DFT results

## Ag8Al3Ga3 in Pm, Pm order with 29% unlike pairs
BLYP results
remark: doubtful: it includes the strain energy of another functional's geometry
energy relative to the Pm order with 67% unlike pairs: -4.915 meV/atom